DFT results

[r²SCAN+rVV10] h-BN in P63/mmc, interstitial Au: QTAIM charge of the Au atom with the defect in the +1 charge state = 0.37 e, QTAIM charge of the Au atom with the defect in the 0 charge state = -0.08 e, QTAIM charge of the Au atom with the defect in the -1 charge state = -0.53 e